| crystal | system | method | remark | ¹⁷⁷Hf isotropic hyperfine parameter a_iso [MHz] | ¹⁷⁷Hf anisotropic hyperfine parameter b (A∥ = a + 2b) [MHz] |
|---|---|---|---|---|---|
| baddeleyite-type hafnium oxide | C_{O}–C_{O}, charge -1, spin 1/2, on the O site with 4 Hf at a mean 2.20 Å and the O site with 3 Hf at a mean 2.08 Å, about C1 symmetry, nucleus: Hf with 6 O at 2.02 to 2.51 Å and 1 C at 2.23 Å, 2.23 Å from the atom with the most spin | HSE06 | hardly checked against measurements for such a metal; the orbital term is left out, and may be large; the isotropic part lacks core polarization | -26.9 | 2.77 |